First-principles data

Within r2SCAN molecular dynamics, the recoil ejection of Zr from the surface of pristine monoclinic ZrO₂(-111) (kick along the outward normal to the Zr atom, which has 6 Zr-O bonds to the surface and lies 0.90 Å below the highest atom, 1.33 nm² cell at 0 K, one trajectory after a recoil of 18.23 eV, the departing fragment being the kicked atoms with any ligands that hung on them, less any that have broken away) is found to have a surface-ward force on the departing fragment at 8.68 fs of 5.58 eV/Å, a surface-ward force on the departing fragment at 18.25 fs of 6.32 eV/Å, a surface-ward force on the departing fragment at 27.19 fs of 7.00 eV/Å, a surface-ward force on the departing fragment at 39.89 fs of 6.77 eV/Å, a surface-ward force on the departing fragment at 55.11 fs of 6.33 eV/Å and a surface-ward force on the departing fragment at 77.9 fs of -3.38 eV/Å. The recoil ejection of HfCl2 from the surface of amorphous HfO₂ surface with 6.7 nm⁻² OH, modified by OH→Cl replacement at 3.3 nm⁻² (HfCl₂ (bridging ligands included) given a 19.18 eV kick normal to and out of the surface, 5 Hf-O and 2 Cl-Hf bonds to the surface, Hf lying 3.39 Å below the top atom, 1.19 nm² lateral cell, 0 K, one MD run, desorbing fragment = kicked atoms with retained ligands, minus any fragments that broke loose) was studied in r2SCAN molecular dynamics (remark: may be off, as the trajectory didn't conserve energy well; a learned potential made the glass), where its surface-ward force on the departing fragment at 142.3 fs equals 2.95 eV/Å, its surface-ward force on the departing fragment at 184.3 fs equals 3.49 eV/Å, its surface-ward force on the departing fragment at 246.81 fs equals 1.96 eV/Å, its surface-ward force on the departing fragment at 370.31 fs equals 0.28 eV/Å and its surface-ward force on the departing fragment at 503.22 fs equals 0.00 eV/Å. Within r2SCAN molecular dynamics, the recoil ejection of Al(NH2) from the surface of AlN(0001) with NH₂ on three in four of the top Al atoms and NH₃ on the rest (E_recoil = 13.92 eV applied to Al(NH₂) as a whole along the outward surface normal, 3 Al-N surface bonds, Al 2.42 Å below the topmost atom, 1.00 nm² cell, 0 K, single trajectory, desorbing fragment = kicked atoms and any ligands dragged along, minus those lost) (remark: may be off, as the trajectory didn't conserve energy well) is found to have a surface-ward force on the departing fragment at 372.81 fs of 1.72 eV/Å and a surface-ward force on the departing fragment at 416.59 fs of 1.11 eV/Å. Within r2SCAN molecular dynamics, the recoil ejection of W from the surface of initially bare W(110), then modified (added F: 7.1 per nm²) (kick along the outward normal to the W atom, which has 10 W-W and 2 W-F bonds to the surface and lies 1.55 Å below the highest atom, 0.85 nm² cell at 0 K, one trajectory after a recoil of 11.98 eV, the departing fragment being the kicked atoms with any ligands that hung on them, less any that have broken away) is found to have a surface-ward force on the departing fragment at 15.68 fs of 6.29 eV/Å, a surface-ward force on the departing fragment at 33.09 fs of 4.04 eV/Å, a surface-ward force on the departing fragment at 51.88 fs of 2.30 eV/Å, a surface-ward force on the departing fragment at 74.77 fs of 2.85 eV/Å, a surface-ward force on the departing fragment at 97.65 fs of 2.18 eV/Å and a surface-ward force on the departing fragment at 127.07 fs of 2.35 eV/Å. The recoil ejection of InF from the surface of rearranged form of amorphous InGaZnO4 with OH, then modified (OH replaced by F: 3.4 per nm²) (kick along the outward normal to the group InF as a whole, which has 4 In-O and 1 In-F bonds to the surface and whose In lies 1.99 Å below the highest atom, 1.16 nm² cell at 0 K, one trajectory after a recoil of 8.959 eV, the departing fragment being the kicked atoms with any ligands that hung on them, less any that have broken away) was studied in r2SCAN molecular dynamics (remark: may be off, as the trajectory didn't conserve energy well; a learned potential made the glass), where its surface-ward force on the departing fragment at 193.3 fs equals 0.72 eV/Å, its surface-ward force on the departing fragment at 269.8 fs equals -0.63 eV/Å, its surface-ward force on the departing fragment at 335.8 fs equals 1.45 eV/Å, its surface-ward force on the departing fragment at 421.3 fs equals -1.42 eV/Å and its surface-ward force on the departing fragment at 497.8 fs equals 0.82 eV/Å. Within r2SCAN molecular dynamics, the recoil ejection of AlF from the surface of fluorinated α-Al2O3(0001), with 5.1 terminal F and 5.1 bridging F per nm² (kick along the outward normal to the group AlF as a whole with ligands that it shared with its neighbours, which has 5 Al-O and 2 F-Al bonds to the surface and whose Al lies 3.24 Å below the highest atom, 1.37 nm² cell at 0 K, one trajectory after a recoil of 33.07 eV, the departing fragment being the kicked atoms with any ligands that hung on them, less any that have broken away) is found to have a surface-ward force on the departing fragment at 4.61 fs of 7.59 eV/Å, a surface-ward force on the departing fragment at 9.43 fs of 6.83 eV/Å, a surface-ward force on the departing fragment at 13.72 fs of 7.34 eV/Å, a surface-ward force on the departing fragment at 19.09 fs of 5.52 eV/Å, a surface-ward force on the departing fragment at 24.79 fs of 4.50 eV/Å and a surface-ward force on the departing fragment at 31.21 fs of 5.15 eV/Å.